Calculated properties

At the DFT-r2SCAN level, Sc2La2Si2C (I4/mmm, No. 139) shows a calculated band gap of 0.00 eV.
According to DFT-r2SCAN, AlNiPt2 (I4/mmm, No. 139) has a calculated band gap of 0.00 eV.
At the DFT-r2SCAN level, ZrRh2Ag (P4/mmm) shows a calculated band gap of 0.00 eV.
According to GW (G0W0 from r2SCAN), InSiS3 (P-31m, No. 162) has a calculated band gap of 2.42 eV.
According to DFT-HSE06, K6SBr2Cl2 (C2/m, No. 12) has a calculated band gap of 2.84 eV.
At the DFT-HSE06 level, CuC10N2H8Br4 (P-1, No. 2) shows a calculated band gap of 2.82 eV.
According to r2SCAN+rVV10, ScCuKSe3 (P2_1/m, No. 11) has a calculated band gap of 0.00 eV.
According to DFT-r2SCAN, HfZnGa6 (P4/mmm) has a calculated band gap of 0.00 eV.
According to DFT-HSE06, SnUN (P4/nmm, No. 129) has a calculated band gap of 0.00 eV.
At the DFT-r2SCAN level, K2SiO2S (P-1, No. 2) shows a calculated band gap of 4.14 eV.
According to DFT-HSE06, LuKGe2O6 (C2/c, No. 15) has a calculated band gap of 5.37 eV.
According to DFT-HSE06, CrPtPbO6 (P-31c, No. 163) has a calculated band gap of 1.38 eV.
According to DFT-r2SCAN, Mg17LaCa (R3m, No. 160) has a calculated band gap of 0.00 eV.
At the DFT-HSE06 level, Dy2SmLi3S6 (C2/m, No. 12) (remark: 4f levels left out) shows a calculated band gap of 2.79 eV.
According to DFT-r2SCAN, VInSr2O6 (Fm-3m, No. 225) has a calculated band gap of 1.97 eV.
At the DFT-HSE06 level, ZnMgK2F6 (P4/mmm, No. 123) shows a calculated band gap of 7.65 eV.